Compound & Space group & Case & Functional & Remark & Result \\
\hline
W$_{2}$Al$_{2}$S$_{5}$O$_{3}$ & No. 1 & - & BEEF-vdW & - & volume 16.2 Å³/atom \\
CaZr$_{2}$TeO$_{8}$ & No. 65 & -1.5% biaxial strain in the (001) plane & PBEsol & - & volume 12.5 Å³/atom \\
Nb$_{3}$Mo & No. 71 & - & r²SCAN & without LO-TO splitting & highest zone-center phonon 235 cm-1 \\
Pb$_{2}$Zn$_{3}$S$_{3}$Se$_{2}$ & No. 160 & - & vdW-DF3-opt2 & - & volume 25.6 Å³/atom \\